DFT results

Crystal  System  Functional  Remark  ¹⁷O quadrupolar coupling constant C_Q [MHz]  η$_{Q}$
amorphous InGaZnO4 of low density (5.24 g/cm³)  O atom (bonded to 2 In and 2 Ga; 3.12 Å from the defect) at an O vacancy (charge 0; the missing O was bonded to 2 Ga and 1 Zn; nearest metals Ga at 1.4 Å, Ga at 1.6 Å, Zn at 2.2 Å, Ga at 3.3 Å and In at 3.3 Å)  DFT (r2SCAN)  such values missed their lab check; a learned potential made the glass  3.76  0.03